Simulation summary

amorphous Ga<sub>2</sub>O<sub>3</sub>, Ga atom (bonded to 4 O; 3.65 Å from the defect) at interstitial H (charge +1; as a hydroxyl; nearest metals Ga at 2.4 Å, Ga at 2.5 Å, Ga at 3.0 Å, Ga at 3.3 Å and Ga at 3.4 Å)
functional: LAK on r2SCAN geometries
remark: such values missed their lab check; a learned potential made the glass
quadrupole coupling C_Q of ⁷¹Ga: 20.8 MHz